Computed values

Calculations on Ag₂MgHgF₆ [R3̄, No. 148] with GGA-PBEsol yield a bulk modulus B0 of 66 GPa.
Calculations on MgTi₂Pd₃ [P4/mmm, No. 123] with GGA-PBEsol yield a bulk modulus B0 of 142 GPa.
Calculations on InGaTe₅ [I4̄, No. 82] with DFT-LDA yield a bulk modulus B0 of 25 GPa.
With GGA-PBEsol, we obtain for TiNbRu₂ [Cmcm, No. 63] a bulk modulus B0 of 245 GPa.
With PET-OMAD-S (machine-learned potential), we obtain for Zr₂Nb₂Zn [I4/mmm, No. 139] a bulk modulus B0 of 111 GPa.
Calculations on ZrMn2Ti3Nb3Au3 [Cmm2] with PET-OMat-S (machine-learned potential) yield a bulk modulus B0 of 126 GPa.
Calculations on CsAuZnSe₂ [Cmme, No. 67] with MACE-MPA-0 (machine-learned potential) yield a bulk modulus B0 of 17 GPa.
Calculations on In₄Al₂P₃Sb₃ [P3m1, No. 156] with GGA-PBEsol yield a bulk modulus B0 of 56 GPa.
Calculations on GaAlTe₃ [R32, No. 155] with PET-OMAD-S (machine-learned potential) yield a bulk modulus B0 of 56 GPa.
Calculations on TaW₅Mo₂ [I4/mmm, No. 139] with PET-OMat-S (machine-learned potential) yield a bulk modulus B0 of 271 GPa.
Calculations on SrMgCo₂Si₂ [P3̄m1, No. 164] with HSE06 hybrid DFT (remark: doubtful) yield a bulk modulus B0 of 63 GPa.
Calculations on BaMgAu2Al2 [P-3m1] with MACE-MPA-0 (machine-learned potential) yield a bulk modulus B0 of 56 GPa.